Computed values

With r²SCAN+rVV10, we obtain for the reaction [C2F3O2]* + Mo(CO)6 → [C2F3O2]Mo(CO)5* + CO at a full inhibitor layer of CF3COOH (bound by CF3COOH → C2O2F3* + ½ H2; 5.6 per nm²), less one molecule per cell, on clean (100) surface of TiN (1.78 nm² cell) (remark: not checked against measurements; from a constrained structure, not a true saddle) an apparent activation energy relative to the separated reactants of 4.01 eV and an activation energy E<sub>a</sub> referenced to the adsorbed state of 4.77 eV. Calculations on the reaction [C8H18O3P]* + Ru(tmm)(CO)3 → [C8H18O3P]Ru(tmm)(CO)2* + CO (Ru(tmm)(CO)3 = tricarbonyl(trimethylenemethane)ruthenium) at a full inhibitor layer of octylphosphonic acid (bound by OctPO3H2 → PC8H18O3* + ½ H2; 5.4 per nm²), less one molecule per cell, on bare Cu(111) (1.48 nm² cell) with rev-vdW-DF2//r²SCAN+rVV10 (remark: not checked against measurements; from a constrained structure, not a true saddle; its electronic state is in doubt; the reference layer relaxed to a lower form) yield an apparent activation energy relative to the separated reactants of 3.98 eV and an activation energy E<sub>a</sub> referenced to the adsorbed state of 4.31 eV. With r²SCAN+rVV10, we obtain for the reaction HfCp2Cl2 → Hf(C5H5)2Cl* + Cl* (HfCp2Cl2 = dichlorobis(cyclopentadienyl)hafnium) at a full inhibitor layer of aniline (bound by aniline → C6H6N* + ½ H2; 2.7 per nm²) on bare W(110) (1.48 nm² cell) (remark: not checked against measurements; the top may be a constrained point on the way into the layer) an apparent activation energy relative to the separated reactants of -0.69 eV. With ωB97M-V//r²SCAN+rVV10, we obtain for the reaction [C6H6N]* + GaCl3 → Cl* + [C6H6N]GaCl2 at a full inhibitor layer of aniline (bound by aniline + OH* → C6H6N* + H2O; 4.5 per nm²) on amorphous Al2O3 with 7.2 OH per nm² (1.11 nm² cell) (remark: not checked against measurements; an unconfirmed saddle; one patch of a glass that a learned potential made; the slab has a lower form) an apparent activation energy relative to the separated reactants of 0.89 eV and an activation energy E<sub>a</sub> referenced to the adsorbed state of 1.46 eV. With HSE06-D3(BJ)//r²SCAN+rVV10, we obtain for the reaction MoO2Cl2 → MoO2Cl* + Cl* at a full inhibitor layer of acetylacetone (enol) (bound by Hacac + OH* → C5H7O2* + H2O; 3.3 per nm²), less one molecule per cell, on a-HfO<sub>2</sub> with an OH site density of 6.7 sites/nm² (1.19 nm² cell) (remark: not checked against measurements; one patch of a glass that a learned potential made; the inhibitors move aside, over an unknown barrier; the top may be a constrained point on the way into the layer; the top of the way in, as none of the reaction's own was located) an apparent activation energy relative to the separated reactants of -0.38 eV and an E<sub>TS</sub>(inhibited) − E<sub>TS</sub>(uninhibited), each at its best site of 1.46 eV. With optB88-vdW//r²SCAN+rVV10, we obtain for the reaction [C6H5O]* + HfCl4 → Cl* + [C6H5O]HfCl3 at a full inhibitor layer of phenol (bound by phenol + OH* → C6H5O* + H2O; 4.1 per nm²) on a-SiO<sub>2</sub> with an OH site density of 4.1 sites/nm² (1.45 nm² cell) (remark: not checked against measurements; one patch of a glass that a learned potential made; the slab has a lower form) an apparent activation energy relative to the separated reactants of 1.76 eV, an activation energy E<sub>a</sub> referenced to the adsorbed state of 2.46 eV, an E(adsorbed products) − E(separated reactants) of -0.03 eV and a reaction energy to the fully separated products, referenced to the separated reactants of 0.82 eV. With rev-vdW-DF2//r²SCAN+rVV10, we obtain for the reaction [C3H3N2]* + Ru(tmm)(CO)3 → [C3H3N2]Ru(tmm)(CO)2* + CO (Ru(tmm)(CO)3 = tricarbonyl(trimethylenemethane)ruthenium) at a full inhibitor layer of imidazole (bound by imidazole → C3H3N2* + ½ H2; 4.4 per nm²) on bare Ru(0001) (1.57 nm² cell) (remark: not checked against measurements; a spectator ligand has slipped on or left its metal; an unconfirmed saddle; the top may be a constrained point on the way into the layer) an apparent activation energy relative to the separated reactants of 0.98 eV and an activation energy E<sub>a</sub> referenced to the adsorbed state of 1.56 eV. Calculations on the reaction MoO2Cl2 → MoO2Cl* + Cl* at a full inhibitor layer of octylphosphonic acid (bound by OctPO3H2 → PC8H18O3* + ½ H2; 5.9 per nm²) on Mo(110) (clean surface) (1.54 nm² cell) with optB88-vdW//r²SCAN+rVV10 (remark: not checked against measurements; its electronic state is in doubt; the inhibitors move aside, over an unknown barrier; the top may be a constrained point on the way into the layer) yield an apparent activation energy relative to the separated reactants of 6.35 eV.